Simulation summary

* Ti3WSi8 (space group Cm): PBE ⟨d⟩ from the W site to its 10 NNs 2.678 Å